DFT results

zinc-blende AlP (F-43m), (110) surface, 7.7 Å film by DFT-PBE => ionization energy 5.8 eV
(1 0 0) AlIn2P2As surface (Imm2), 8.3 Å thick film by DFT-HSE06 => ionization energy 5.8 eV
(11-20) GaInNAs surface (P3m1), 5.6 Å thick film by DFT-PBEsol => ionization energy 4.8 eV
SnBaS2, film with its surfaces parallel to the (010) planes, approximately 12 Å thick, with Pb on the outermost Ba sites by DFT-PBE => ionization energy 4.9 eV
In2SeS (R3m), two-dimensional (2D) nanosheet, 2L by PBE+D3(BJ) (remark: doubtful) => ionization energy 5.7 eV
Ge2Sb2S5 (P-3m1), two-dimensional (2D) nanosheet, 2L by DFT-PBE => ionization energy 5.4 eV
(1 1 0) chalcopyrite silver gallium sulfide surface, 4.1 Å thick film by PBE+D3 => ionization energy 6.3 eV
InGaSe2 (R3m), sheet, 4 layers by PBE0@PBE (remark: doubtful) => ionization energy 5.6 eV